Simulation summary

compound; space group; system; theory; remark; result
Y at the Σ7 (321)[-111] symmetric tilt grain boundary in bcc Mo; -; most energetically favourable site, 1 impurity atom per 0.93 nm²; DFT-r2SCAN; -; "shortest Y-Mo distance from the solute 2.83 Å; Bader partial charge of the Y impurity atom 1.42 e; yttrium solute atomic volume from Voronoi analysis 20.4 Å^3"
H interstitial defect near the Al2SiO5–GaN(0001) interface; -; in the GaN layer, 3.9 Å from its Ga-polar (0001) boundary with Al2SiO5 (interface 1), +1 state bonded to 1 N, -1 state to 3 Ga; DFT-HSE06; one site in one model; "total spin moment in charge state +1 0.00 Bohr magnetons; d_min of the H atom (bond to N, q = +1) 1.008 Å; IAO partial charge on H (charge state +1) 0.24 e"
zero-bias junction of w-Al0.67Sc0.33N(0001) with Ti-terminated TiN(111) on both sides; -; 8 cation planes thick, ordered alloy with zigzag chains of the rarer cation, rock-salt TiN strained to fit the film, single domain, with Al in place of the metal of the electrode's first plane at its top interface; LDA on r2SCAN+rVV10 geometries; "not checked against measurements; the electrode is strained by up to 5.6%; an interface reacted; such voltages were far off in lab checks, mostly with the wrong sign"; built-in potential difference at zero D field (electron SBH, top minus bottom) -0.12 V
a bilayer of ZrSSe (S-Zr-Se from the bottom) on SnS2 in AbC AbC stacking; -; sites lettered from the bottom, anions in capitals, strained to a common lattice; r2SCAN+rVV10; not checked against measurements; calculated E_g 0.8 eV
α-cristobalite SiO2(101) with 4.9 single silanols per nm²; -; band of the symmetric La-O stretch of OH bonded to La (one mode per cell) at the reacting site before the step La-O-H* + Hf(NMe2)4 → La-O-Hf(NMe2)3* + HNMe2 (earlier: LaCp3 binds at O-H and loses Cp as CpH, then H2O replaces the grafted group's Cp with OH, releasing CpH (twice)), 1.6 nm² cell; r2SCAN+rVV10; other bonds also changed, which the equation doesn't show; "average interatomic distance in the bonds that stretch 2.222 Å; k_∥ (Cartesian, interatomic, along the bond) 10.0 eV/Å²"
hydroxylated monoclinic HfO2(001), with 7.6 bridging OH per nm²; -; "O atom (in C9H21O3Ti; bonded to C and Ti; one of 2 alike) of the adsorbed product of the step O-H* + Ti(OiPr)4 → O-Ti(OiPr)3* + iPrOH, coverage 0.95 per nm²"; r2SCAN+rVV10; the product may have lower forms; "r(O-C) 1.41 Å; r(O-Ti) 1.82 Å; height above the topmost non-hydrogen atom of the adsorbate-free surface 1.7 Å"
GaAl7N8; Cm; Sr on Ga's site, an ordered alloy, in the growth that favours it most, with chemical potentials relative to the elements of -1.28 eV for Sr and -0.27 eV for Ga; r2SCAN with HSE06 band edges; "not converged with the cell's size; not checked against measurements"; "formation energy in the -1 charge state with the Fermi level at the valence band maximum 6.83 eV; formation energy ΔE_f with the Fermi level at the center of the bandgap 4.22 eV"
metal-insulator-metal stack (amorphous Al2O3, Mo(110) electrodes, O excess of 6.2 atoms/nm²); -; "O atom (bonded to 1 Al at 1.77 Å and 3 Mo at 2.08 to 2.22 Å; 3.2 Å from the defect's centre; 1.3 Å outside the electrode's outer plane) at C on O's site (0.9 Å outside the electrode's outer plane) in a stack"; r2SCAN ΔSCF; "atoms' shifts narrowly missed their lab check; one small model of the interface; the stack has a lower, rebuilt form; includes a wider rearrangement of the stack; atoms move off their sites; the shift's zero is unsure by a few tenths of an eV"; shift in the oxygen 1s core-electron binding energy from its mean between 3 and 5.5 Å from the metal in defect-free amorphous Al2O3 -0.78 eV
bare bixbyite Y2O3(111); -; "C atom (in C3H9Si; bonded to 3 H and Si; one of 2 alike) of reacted SiMe3Cl (split into C3H9Si (on O and Y) and Cl (on Y)), coverage 0.52 per nm²"; HSE06 ΔSCF on r2SCAN+rVV10 geometries; "not checked against measurements; other products may be lower"; shift of the carbon 1s binding energy from that of carbon bonded to 3 H and one Si in trimethylsilyl chloride vapour -1.24 eV
amorphous In-Zn-O with In:Zn = 1:2; -; O atom (bonded to 3 In and 1 Zn at 1.99 to 2.27 Å), defect-free, melt-quenched sample 6; LAK on r2SCAN geometries; "such values missed their lab check; a learned potential made the glass"; ¹⁷O quadrupole coupling C_Q (eQV_zz/h) -1.77 MHz
Mo-doped In2O3 (Ia-3, 4.8×10²⁰ cm⁻³, 1.56% of In sites substituted); -; neutral dopants periodically arranged on sites of symmetry -3 with 6-fold oxygen coordination, undoped lattice constants from r2SCAN, SOC omitted; DFT-r2SCAN; "the same calculation in HSE06 missed its lab check; another form is close in energy, and other methods may prefer it; dopant states pin the Fermi level, so the carrier count is an estimate"; "optical band gap widening of the undoped host with the same number of electrons in the rigid-band model 0.479 eV; optical mass m_opt of the unperturbed host bands filled to the same electron concentration 0.273 m_e; bare plasma energy for the same number of electrons in the rigid bands of the undoped host 0.932 eV"
monoclinic O2Zr; -; Ti substitutional on Zr paired with a Mg substitutional on Zr (Ti_Zr–Mg_Zr), charge -1, spin 1/2, about C1 symmetry, nucleus: O with 3 Zr at 2.06 to 2.22 Å, 2.62 Å from the atom with the most spin; DD-PBE0 on HSE06 geometries; this charge is never the stable one; "isotropic part of the ¹⁷O hyperfine tensor -14.7 MHz; uniaxial hyperfine constant b of the oxygen-17 nucleus (A∥ = a + 2b) -12.4 MHz; Voronoi spin population of the atom 0.072 electrons"